First-principles data

With r2SCAN, we obtain for an O atom (bonded to 1 In, 1 Ga and 1 Zn; 2.87 Å from the defect) at an O vacancy holding one H (charge +1; as H on metal; the missing O was bonded to 1 In, 1 Ga and 2 Zn; nearest metals Zn at 1.8 Å, In at 2.2 Å, Zn at 2.3 Å, Zn at 3.0 Å and Ga at 3.1 Å) in a-InGaZnO$_{4}$ model prepared by cooling at 3 K/ps (remark: not checked against measurements; a learned potential made the glass; without the cell's charged background, about 0.2 eV higher per unit of positive charge; with the core hole its sign may differ) an O 1s BE shift (initial state only) vs. mean O BE of the defect-free film of -0.14 eV and an O 1s BE shift (initial state only, same atom, defective minus pristine) of 0.13 eV.